formula  space group  case  functional  result
Ga2B3P5  Imm2  +1.2% uniaxial strain parallel to [001]  DFT (PBEsol)  longest distance from P to its first shell of neighbours 2.050 Å; mean transverse strain -0.292 %
Au2P3  C2/m  +3% uniaxial strain parallel to [001]  r2SCAN meta-GGA  longest distance from P to its first shell of neighbours 2.354 Å; mean transverse strain -0.969 %
Al12As9SbP2  Pm  (010) biaxial strain, ε = -1.2%  DFT (PBE)  longest distance from P to its first shell of neighbours 2.417 Å; strain normal to the (010) plane 0.741 %
Pt10GaAlP2  Pmmm  +1.5% uniaxial strain parallel to [100]  DFT (PBEsol)  longest distance from P to its first shell of neighbours 2.451 Å; mean transverse strain -0.572 %
Sr3P4  Fdd2  -  DFT (PBEsol)  longest distance from P to its first shell of neighbours 2.306 Å
In3PAsSb  Cm  +1.5% uniaxial strain parallel to [100]  r2SCAN meta-GGA  longest distance from P to its first shell of neighbours 2.605 Å; mean transverse strain -0.339 %
TaNbP2  Imm2  +0.5% uniaxial strain parallel to [010]  DFT (PBEsol)  longest distance from P to its first shell of neighbours 2.525 Å; mean transverse strain -0.165 %
Ag3PO4  C2/c  (010) biaxial strain, ε = -1%  DFT (PBE)  longest distance from P to its first shell of neighbours 1.568 Å; strain normal to the (010) plane 1.366 %
NaGe3P3  Pmc21  (001) biaxial strain, ε = -1%  DFT (PBE)  longest distance from P to its first shell of neighbours 2.419 Å; strain normal to the (001) plane 0.849 %
Al7GaN4P4  Pm  at 2 GPa  DFT (PBEsol)  longest distance from P to its first shell of neighbours 2.437 Å; change in volume -1.637 %
CoWP  Pnma  -  DFT (PBE)  longest distance from P to its first shell of neighbours 2.622 Å
FeNiP2Br2  Pm  (001) biaxial strain, ε = -3.6%  DFT (PBEsol)  longest distance from P to its first shell of neighbours 2.226 Å; strain normal to the (001) plane 2.389 %
Pb2P2S7  C2  +0.5% uniaxial strain parallel to [001]  DFT (PBEsol)  longest distance from P to its first shell of neighbours 2.153 Å; mean transverse strain -0.239 %
Ga5AlP6  Pm  (001) biaxial strain, ε = -3%  DFT (PBEsol)  longest distance from P to its first shell of neighbours 2.357 Å; strain normal to the (001) plane 1.506 %
MnP-type WP  Pnma  (001) biaxial strain, ε = +1.5%  DFT (PBE)  longest distance from P to its first shell of neighbours 2.876 Å; strain normal to the (001) plane -1.165 %
GaAl5P3Sb3  Cm  +2% uniaxial strain along [010]  DFT-LDA  longest distance from P to its first shell of neighbours 2.475 Å; mean transverse strain -0.506 %